Calculated properties

At the HISS level, the (100) surface of SrPd4Si4 (I4/m) (8.3 Å film) (remark: doubtful: it includes the strain energy of another functional's geometry) shows a surface energy σ of 1.41 J/m2.
At the r²SCAN level, Pb incorporated on the Sn sublattice (Pb_Sn) in Ag5Sn (R32) (25% Pb) shows a lattice constant a of 5.134 Å, a cell length c of 14.53 Å, a mean distance between the dopant and its 12 nearest neighbours of 3.000 Å and an atomic volume change ΔΩ/Ω_0 of 1.067 %.